First-principles data

## c-silicon, substitutional nickel (NiSi), charge -2, spin 1, about C3v symmetry, nucleus: Si with 4 Si at 2.35 to 2.36 Å, 6.02 Å from the atom with the most spin, mean of 3 alike
r2SCAN on HSE06 geometries results
remark: the isotropic part lacks core polarization
²⁹Si a_iso: -5.09 MHz
²⁹Si dipolar hyperfine coupling T (A∥ = a_iso + 2T): -0.77 MHz